Calculated properties

crystal; case; functional; remark; ¹¹⁵In quadrupole coupling C_Q (eQV_zz/h) [MHz]; asymmetry parameter η of the electric field gradient tensor
non-crystalline InGaZnO₄ formed by cooling at 270 kelvin per picosecond; "In atom (with a share of the trapped electrons; neighbours O at 2.15, 2.20, 2.20 and 2.24 Å; nearest metal Zn at 2.83 Å; 1.75 Å from the defect) at an O vacancy (charge 0; the missing O was bonded to 1 In and 2 Zn; nearest metals Zn at 1.4 Å, In at 1.7 Å, Zn at 1.8 Å, In at 3.2 Å and Zn at 3.5 Å)"; HSE06 on r²SCAN geometries; "such values missed their lab check, which had only other elements; a learned potential made the glass; the structure isn't a minimum in HSE06"; 170; 0.56